Computed values

Compound, Symmetry, System, Functional, Remark, Result
Ga2O3(101) surface, C2/m, "β-gallia-type structure, axes b < c < a, β = 104°, 16.4 Å slab, relaxed in the 1×1 cell, a corrugated cut whose sides interlock by 1.27 Å, with Ga outermost on both sides, for the O atom 0.30 Å below the outermost atom", r²SCAN, "may depend on the slab's thickness; the clean faces are a reconstruction, which may need heat to form", atomic displacement along the outward surface normal from the bulk-truncated position 0.01 Å; magnitude of the lateral shift from the unrelaxed bulk position 1.93 Å; Bader charge -1.29 e; minimum O-Ga distance 1.849 Å
a Si vacancy near the interface of Si3N4 on Si(111), -, "7.0 Å into the Si from interface 1, at a site bonded to 4 Si", HSE, one site in one model; one charge is only metastable; this method missed its lab check, vertical charge transition level above the Si VBM (charge +2 → +1) 0.09 eV; Franck-Condon relaxation energy in charge state +1 after the vertical transition from +2 0.19 eV; vertical charge transition level above the Si VBM (charge +1 → +2) -0.43 eV; Franck-Condon relaxation energy in charge state +2 after the vertical transition from +1 0.33 eV; ΔQ (+2/+1) 5.7 amu^½ Å